First-principles data

| Crystal | Symmetry | Functional | Result |
|---|---|---|---|
| Co₃HfSc₂ | P4/mmm, No. 123 | r²SCAN | atomic volume 15.6 Å³ per atom |
| RbNi2Se3 | R-3m | r2SCAN shifted to the HSE06 gap | refractive index in the long-wavelength limit 3.31; high-frequency dielectric constant 10.9; RI at 589 nm 3.71; long-wavelength birefringence 1.120; refractive-index anisotropy at 589 nm 1.484; direct-transition absorption onset at α = 1 × 10⁴ cm⁻¹ 1.10 eV |
| TiCrMn | Imma | r²SCAN | density of states at the Fermi energy 0.55 per eV per atom |
| In₅PtSr | P4/mmm, No. 123 | r²SCAN | Drude plasma energy ħΩ_p 5.42 eV; root-mean-square Fermi velocity 9.50 ×10⁵ m/s; ρ0λ product 16.9 ×10⁻¹⁶ Ω m²; min. plasma freq. 5.00 eV; largest principal value of ωp 5.62 eV; ρλ product along the best axis 15.7 ×10⁻¹⁶ Ω m² |